{"compound": "β-Si₃N₄(0001) functionalized with NH₂ at 6.0/nm² and NH at 6.0/nm²", "system": "band of the symmetric C-H stretch of CH3 bonded to N (one mode per cell) at the reacting site after the step N-H* + SiMe2(NMe2)2 → N-SiMe(NMe2)2* + CH4, in-plane cell area of 1.5 nm²", "method": "r2SCAN+rVV10", "remark": "such values missed their lab check in r2SCAN+rVV10; the product may have lower forms", "ν̃_harm [1/cm]": 2938, "ν_anh (Morse estimate) [1/cm]": 2800, "ω_harm (D in place of H) [1/cm]": 2117}
{"compound": "(001) face of silicon (2×1 structure, rest of the surface covered with H)", "system": "band of the umbrella of SiH3 bonded to Ge (one mode per cell) at the reacting site after the step SiH3Cl(g) → SiH3* + Cl* (at neighbouring atoms of two dimers in one row (bare Ge and bare Ge)), in-plane cell area of 2.4 nm²", "method": "rev-vdW-DF2", "remark": "the product may have lower forms", "ν̃_harm [1/cm]": 822}
{"compound": "SiO₂(101) (α-cristobalite, 4.9 single silanols/nm²)", "system": "gain peak (mostly the symmetric C-H stretch of CH3 bonded to In) in the infrared difference spectrum (after less before, reacting groups only, field normal to the surface, 20 cm-1 line width) of the step O-H* + InMe3 → O-InMe2* + CH4, in-plane cell area of 1.6 nm²", "method": "r2SCAN+rVV10", "remark": "such values missed their lab check in r2SCAN+rVV10; the product may have lower forms", "ν̃_harm [1/cm]": 3032}
{"compound": "hydroxyl-terminated α-Al₂O₃(0001) (15.3 μ-OH/nm²)", "system": "band of the O-H stretch of hydrogen-bonded OH bonded to two Al (the 2nd highest in wavenumber of 3 such; one mode per cell) at the reacting site after the step O-H* + SiMe3Cl → O-SiMe3* + HCl, in-plane cell area of 1.4 nm²", "method": "r2SCAN+rVV10", "remark": "such values missed their lab check in r2SCAN+rVV10; the product may have lower forms", "ν̃_harm [1/cm]": 3776, "ω_harm (D in place of H) [1/cm]": 2749}
{"compound": "4H-SiC", "space_group": "P63mc", "system": "B on Si's site next to interstitial F, 4H polytype, charge 0, Cs symmetry, local vibrational mode: the highest of 4", "method": "RPBE at r2SCAN's lattice", "remark": "the structure may be metastable in r2SCAN; may lie within the host's longitudinal optical band", "ν_harm [1/cm]": 950}
{"compound": "monoclinic HfO2", "space_group": "P21/c", "system": "interstitial B, charge +3, C1 symmetry, local vibrational mode: the highest of 3", "method": "PBEsol at r2SCAN's lattice", "remark": "its lab check passed, but had no case like this; the structure may be metastable in r2SCAN", "ν_harm [1/cm]": 1083}
{"compound": "hydrogen-terminated germanium (100)-(2×1) with one hydrogen atom at each end of every dimer", "system": "band of the bend of GeH bonded to three Ge (10 modes per cell) at the reacting site before the step Ge-H* + Hf(NEtMe)4 → Ge-Hf(NEtMe)3* + HNEtMe, in-plane cell area of 1.3 nm²", "method": "DFT (PBEsol)", "intensity-weighted average harmonic wavenumber [1/cm]": 528}